Computed values

Compound & Case & Method & Remark & NQCC C_Q for ²H [MHz] & Quadrupolar asymmetry parameter η_Q \\
\hline
low-density a-InGaZnO4 (ρ = 5.24 g/cm³) & H atom (of a hydroxyl; nearest O at 0.982 and 1.77 Å; its O has In at 2.20 Å (which has 6 O), In at 2.22 Å (6 O), In at 2.22 Å (6 O)) at interstitial H (charge +1; as a hydroxyl; nearest metals Zn at 2.4 Å, Zn at 2.4 Å, In at 2.7 Å, In at 2.7 Å and In at 2.7 Å) & r2SCAN meta-GGA & such values missed their lab check, which had only other elements; a learned potential made the glass & 0.233 & 0.05 \\
amorphous gallium-zinc oxide (2:1 Ga:Zn) & H atom (neighbours Ga at 1.57 Å (which has 3 O); nearest O at 2.65 and 2.75 Å) at an O vacancy holding two H (charge 0; as two H on metals; the missing O was bonded to 3 Ga; nearest metals Ga at 1.6 Å, Ga at 2.2 Å, Ga at 3.1 Å, Zn at 3.2 Å and Ga at 3.3 Å) & r2SCAN meta-GGA & such values missed their lab check, which had only other elements; a learned potential made the glass & 0.071 & 0.08 \\
amorphous oxide with a metal composition of In:Ga:Zn = 1:2:1 & H atom (of a hydroxyl; nearest O at 0.967 and 2.31 Å; its O has In at 2.12 Å (which has 6 O), In at 2.31 Å (6 O)) at interstitial H (charge +1; as a hydroxyl; nearest metals In at 2.7 Å, Ga at 2.9 Å, In at 2.9 Å, Ga at 3.2 Å and Ga at 3.3 Å) & r2SCAN meta-GGA & such values missed their lab check, which had only other elements; a learned potential made the glass; includes a lasting rearrangement of the glass & 0.299 & 0.02 \\
amorphous oxide with a metal composition of In:Ga:Zn = 1:3:2 & H atom (neighbours Zn at 1.67 Å (which has 3 O), Ga at 2.01 Å (4 O), In at 2.12 Å (4 O); nearest O at 2.46 and 2.57 Å) at an O vacancy holding one H (charge +1; as H on metal; the missing O was bonded to 1 In, 1 Ga and 2 Zn; nearest metals Ga at 1.8 Å, Zn at 1.9 Å, In at 2.4 Å, Zn at 2.6 Å and Ga at 3.6 Å) & LAK on r²SCAN geometries & such values missed their lab check, which had only other elements; a learned potential made the glass; the sign means little, as η is near 1 & -0.043 & 0.85 \\
amorphous oxide with a metal composition of In:Ga:Zn = 5:1:3 & H atom (neighbours In at 1.86 Å (which has 4 O), In at 2.08 Å (5 O); nearest O at 2.81 and 2.92 Å) at an O vacancy holding two H (charge 0; as two H on metals; the missing O was bonded to 3 In and 1 Zn; nearest metals In at 1.9 Å, In at 2.5 Å, In at 2.5 Å, Zn at 2.6 Å and In at 3.6 Å) & HSE06 on r²SCAN geometries & such values missed their lab check, which had only other elements; a learned potential made the glass & 0.059 & 0.10 \\
amorphous In-Ga-Zn oxide (In:Ga:Zn = 10:1:1) & H atom (neighbours In at 1.79 Å (which has 3 O), In at 2.06 Å (5 O); nearest O at 2.51 and 2.77 Å) at an O vacancy holding one H (charge +1; as H on metal; the missing O was bonded to 3 In; nearest metals In at 1.8 Å, In at 2.2 Å, In at 2.3 Å, In at 3.2 Å and In at 3.6 Å) & r2SCAN meta-GGA & such values missed their lab check, which had only other elements; a learned potential made the glass & 0.064 & 0.32 \\
amorphous indium-zinc oxide (1:5 In:Zn) & H atom (of a hydroxyl; nearest O at 0.977 and 2.88 Å; its O has Zn at 2.01 Å (which has 4 O), Zn at 2.03 Å (4 O), Zn at 2.10 Å (4 O)) at interstitial H (charge -1; as a hydroxyl; nearest metals In at 2.3 Å, Zn at 2.4 Å, Zn at 2.5 Å, Zn at 2.5 Å and Zn at 2.6 Å) & LAK on r²SCAN geometries & such values missed their lab check, which had only other elements; a learned potential made the glass; metals trap two of the electrons, and in HSE06 such forms are almost never as stable as charge +1 & 0.260 & 0.04 \\
amorphous indium-zinc oxide (1:3 In:Zn) & H atom (neighbours Zn at 1.71 Å (which has 5 O), Zn at 1.72 Å (4 O); nearest O at 2.33 and 2.62 Å) at interstitial H (charge -1; as H on metal; nearest metals Zn at 1.7 Å, Zn at 1.7 Å, In at 2.6 Å, Zn at 2.8 Å and Zn at 3.0 Å) & r2SCAN meta-GGA & such values missed their lab check, which had only other elements; a learned potential made the glass; usually not the lowest form at this charge; includes a lasting rearrangement of the glass & 0.063 & 0.26 \\